Calculated properties

compound  symmetry  system  functional  result
FeAg2Rb3F9  No. 164  -  r²SCAN+U  plasma frequency 0.81 eV; vF,rms 1.49 ×10⁵ m/s; ρ0λ product 124 ×10⁻¹⁶ Ω m²; lowest plasma frequency ωp 0.57 eV; maximum plasma energy ħω_p 0.91 eV; ρ0λ along the best axis 105 ×10⁻¹⁶ Ω m²
Ir4La8Ca  No. 12  193Ir Mössbauer spectrum  DFT (r2SCAN)  average Mössbauer isomer shift (IS) referenced to iridium metal 3.73 mm/s